First-principles data

Crystal	Symmetry	Method	Result
Lu15In4ZrN20	R3m	r²SCAN	theoretical density 10.98 g cm⁻³; energy above the lowest-energy combination of other phases 40 meV atom⁻¹; cohesive energy 6.04 eV atom⁻¹; total DOS at the Fermi energy 0.07 per eV per atom
Be₈Ge₇AsP₁₆	P4̄	r2SCANh	theoretical density 3.43 g cm⁻³
Na5WSbSe8	P-4	r2SCAN+rVV10	theoretical density 4.33 g cm⁻³; energy above the lowest-energy combination of other phases 36 meV atom⁻¹; cohesive energy 3.38 eV atom⁻¹
Hf₇Eu₂N₁₁	C2/m	r²SCAN	theoretical density 11.07 g cm⁻³; energy above the lowest-energy combination of other phases -3 meV atom⁻¹; cohesive energy 6.92 eV atom⁻¹; total DOS at the Fermi energy 0.45 per eV per atom